First-principles data

r²SCAN run on orthorhombic bilayer lanthanum nickelate in #63 finished: modulus of rigidity = 68 GPa, elastic modulus = 178 GPa